Calculated properties

| Formula | Space group | Method | Average DOS within approximately ±0.4 eV of the Fermi level [states/eV per atom] |
|---|---|---|---|
| BaCa3ZnAg intermetallic | Imm2 | MS-B86bl | 0.854 |